Calculated properties

Within HSE06 hybrid DFT, AgTlSiSe4 [I-4] is found to have a theoretical smallest direct gap of 1.578 eV.
YNbSe4 [C2/c] (-1% biaxial strain in the (010) plane) was studied in r2SCAN meta-GGA (remark: without LO-TO splitting), where its highest zone-center phonon equals 284 cm-1.
Within DSH, 3R-molybdenum disulfide [R3m] (uniaxial [0001] strain of +2%) is found to have a theoretical band gap of 1.60 eV.
Within DFT (PBEsol), HgMg₃S₂Te₂ [Cm] is found to have a highest zone-centre vibration of the computed cell of 358.0 cm⁻¹.
Within r2SCAN meta-GGA, Fe₃Al (triiron aluminide) [Fm3̄m] is found to have a lowest optical phonon at the zone centre (negative if imaginary) of 179.5 cm⁻¹.
Sr₃Zn₂P₄ [C2/m] was studied in GAM, where its volume equals 23.4 Å³/atom.
Within DFT (PBEsol), TaRuAs [F4̄3m] is found to have a bulk modulus of 210 GPa.
Within DFT (PBEsol), IrPd₃ [I4/mmm] is found to have a volume of 14.3 Å³/atom.